Simulation summary

GGA-PBEsol gives a neutral vacancy on the Cl sublattice in cubic Rb$_2$LiLuCl$_6$ (Fm$\bar{3}$m, No. 225) (40-atom supercell) a mean outward shift of the defect site's first shell of neighbours of -0.011 Å and a largest shift of a host atom of 0.076 Å. r²SCAN predicts that tetragonal CrCoIr$_2$ (P4/mmm, No. 123) (remark: doubtful) has a volume of 13.2 Å³/atom.